Simulation summary

With HSE06, we obtain for FeScBi₂O₆ (R3) a calculated energy gap of 3.35 eV.

Experiment gives bulk ZnS (2H, P63mc) a band gap of 3.91 eV (2 K, gap at Gamma). Calculations on a wurtzite ZnS(112̄0) slab (thickness t = 3.8 Å) with PBE yield a calculated energy gap of 3.11 eV.

With HSE06@PBE, we obtain for a Zn₂CaAs₂(101̄1) slab (P3̄m1) (thickness t = 9.7 Å) a calculated energy gap of 1.50 eV.

With PBE, we obtain for MgSrC₂O₆ (Pmc2₁) a calculated energy gap of 4.27 eV.

Calculations on an AlIn₂P₃(100) slab (I4̄m2) (thickness t = 6.1 Å) with HSE06@PBE yield a calculated energy gap of 1.10 eV.

With HSE06, we obtain for ordered Sc₀.₅Ga₀.₂₅Al₀.₂₅N (P4/mmm) (remark: doubtful: the step to a band edge, which was taken from another method's bands, may not hold here) a calculated energy gap of 1.55 eV.

With HSE06@PBE, we obtain for the (0001) surface of β-Ge3N4 (P63/m) (7.8 Å film) a calculated energy gap of 1.77 eV.

Calculations on ordered Al₀.₇₅In₀.₂₅P₀.₅As₀.₅ (Pm) with HSE06 yield a calculated energy gap of 1.80 eV.